DFT results

| Crystal | Symmetry | System | Method | BSE refractive index at 589 nm |
|---|---|---|---|---|
| MgAl2SiO6 | No. 146 | - | HSE06+BSE | 1.808 |
| orthorhombic AgCNS | No. 58 | under biaxial strain of +3% in the (001) plane | HSE06+BSE | 2.136 |
| Ge2H4O2SSe | Pc | at 4 GPa | HSE06+BSE | 2.422 |
| InSiO3 | P-31m | -1% uniaxial strain along [1-100] | G0W0+BSE | 1.912 |